DFT results

## CrCo (space group Pnma), under 20 GPa pressure
PET-MAD-S 1.6 (machine-learned potential) results
cell volume per atom: 10 A^3/atom

## In<sub>4</sub>NPAs<sub>2</sub> (space group P3m1), under 2 GPa pressure
TM results
calculated energy gap: 0.0 eV